Task: estimate the DFT (r2SCAN) result for Cu$_{2}$Si (Immm).
Answer: density 7.20 g cm⁻³, cohesion energy 4.12 eV/atom and DOS(E$_{F}$) 0.256 per eV per atom